First-principles data

- orthorhombic Sn5Ge2Si3 [Imm2], -0.8% biaxial strain in the (100) plane: DFT (r2SCAN) electronic density of states near the Fermi level (within about 0.2 eV) 0.078 states/eV per atom, strain energy per atom 1.247 meV per atom, mean in-plane normal stress in the tension-positive convention -0.924 GPa
- cubic CoMnTe [F-43m], +3% uniaxial strain along [111]: DFT (r2SCAN) electronic density of states near the Fermi level (within about 0.2 eV) 0.441 states/eV per atom, average band velocity magnitude at E_F 4.498 10⁵ m/s, spin polarisation near the Fermi level 95.29 %, maximum spin magnetic moment on a single atom 3.874 μ_B, strain energy per atom 6.087 meV per atom, uniaxial stress (+ tensile, − compressive) 3.844 GPa
- orthorhombic Al3GaN3As [Amm2], on the lattice of GaAl3N3P: DFT-LDA electronic density of states near the Fermi level (within about 0.2 eV) 0.080 states/eV per atom
- IrB [Immm]: r²SCAN+SOC electronic density of states near the Fermi level (within about 0.2 eV) 0.325 states/eV per atom, average band velocity magnitude at E_F 4.957 10⁵ m/s
- orthorhombic HfTiCN [Pmm2], on the lattice of TiNbCN: TM electronic density of states near the Fermi level (within about 0.2 eV) 0.662 states/eV per atom, average band velocity magnitude at E_F 2.701 10⁵ m/s
- tetragonal MgRuY2 [P4/mmm]: OFR2 electronic density of states near the Fermi level (within about 0.2 eV) 0.674 states/eV per atom, average band velocity magnitude at E_F 3.436 10⁵ m/s
- rhombohedral GeSi8C [R3m], +1.5% biaxial strain in the (10-10) plane: DFT-LDA electronic density of states near the Fermi level (within about 0.2 eV) 0.072 states/eV per atom
- CrMn2Ga [Fm-3m]: BLYP (remark: doubtful) electronic density of states near the Fermi level (within about 0.2 eV) 0.992 states/eV per atom, average band velocity magnitude at E_F 2.652 10⁵ m/s, spin polarisation near the Fermi level -37.09 %, maximum spin magnetic moment on a single atom 3.359 μ_B
- hcp Co [P63/mmc]: DFT-LDA electronic density of states near the Fermi level (within about 0.2 eV) 0.820 states/eV per atom, spin polarisation near the Fermi level -63.56 %, maximum spin magnetic moment on a single atom 1.605 μ_B [measured: ordered moment = 1.72 μB (for Co, 0 K, neutron diffraction)]
- monoclinic P [P2/m], -0.5% uniaxial strain along [010]: LDA (VWN) electronic density of states near the Fermi level (within about 0.2 eV) 0.042 states/eV per atom
- hexagonal IrRuNb [P63/mmc]: DFT (r2SCAN) electronic density of states near the Fermi level (within about 0.2 eV) 0.560 states/eV per atom, Drude ħω_p (rms average over x, y and z) 4.270 eV, basal-plane Drude plasma energy ħω_p 4.084 eV, ω_p ∥ c 4.619 eV, ρ_0λ averaged over transport directions 13.95 10⁻¹⁶ Ω m², basal-plane resistivity scaling figure of merit (ρ_0λ) 14.87 10⁻¹⁶ Ω m²
- tetragonal Ir2CoTa [I-4m2]: optB88-vdW electronic density of states near the Fermi level (within about 0.2 eV) 0.946 states/eV per atom, average band velocity magnitude at E_F 2.709 10⁵ m/s
- La4Hg3Ga [R-3m]: HSEsol+SOC electronic density of states near the Fermi level (within about 0.2 eV) 1.087 states/eV per atom
- rhombohedral AgCd3Ba2 [R-3m], on the lattice of Ba2Mg3Ag: TPSS electronic density of states near the Fermi level (within about 0.2 eV) 0.894 states/eV per atom
- AgCu2Zn4 [I4/mmm]: hybrid DFT (HSE06) electronic density of states near the Fermi level (within about 0.2 eV) 0.197 states/eV per atom
- orthorhombic Rh5Ti [Cmmm], +2% uniaxial strain along [001]: HISS electronic density of states near the Fermi level (within about 0.2 eV) 0.572 states/eV per atom, strain energy per atom 5.193 meV per atom, uniaxial stress (+ tensile, − compressive) 6.079 GPa